Ni7Pt4Te (I4/mmm) by r2SCAN → volume 14 Å³ per atom